* bare rutile GeO$_{2}$(110), ordered monolayer of the thiol C4H10S (R-SH → RS* + H*, R = butyl, H* on a surface anion), molecules packed at 3.74 per nm², 2 to a cell: rev-vdW-DF2 (remark: this kind of calculation missed its lab check; sensitive to the slab's thickness) film thickness from the topmost atom of the uncoated substrate to the topmost atom of the monolayer, ignoring hydrogen 5.3 Å
* Co(tmeda)Cl$_{2}$ + NH$_{2}$ → Co(CH$_{3}$N(CH$_{3}$)CH$_{2}$CHN(CH$_{3}$)CH$_{3}$)Cl$_{2}$ + NH$_{3}$ in the gas phase, tmeda: tetramethylethylenediamine: PBE0-D3(BJ)//ωB97X-D3(BJ) (remark: the same calculation in ωB97M-V missed its lab check on transition metals' reaction enthalpies; spin-contaminated) ΔH$_{r}$(T = 298 K) -62.4 kJ mol⁻¹
* gas-phase reaction [GaH2(NMe2)]2 → 2 GaH2(NMe2): a collision-limit estimate on ωB97M-V//PBE0-D3(BJ) (remark: not checked against measurements) log10 of the upper limit to the high-pressure-limit rate constant (s⁻¹) at 200 °C -1.0, log10 of the upper limit to the high-pressure-limit rate constant (s⁻¹) at 300 °C 2.6
* baddeleyite (zirconium dioxide), titanium–calcium defect pair ($\mathrm{Ti_{Zr}}$–$\mathrm{Ca_{Zr}}$), charge -1, spin 1/2, about C1 symmetry, nucleus: Zr with 7 O at 2.05 to 2.22 Å, 2.2 Å from the atom with the most spin: HSE06 hybrid DFT (remark: this charge is never the stable one; the isotropic part lacks core polarization) axial hyperfine parameter b of ⁹¹Zr (defined by A∥ = a + 2b) 0.36 MHz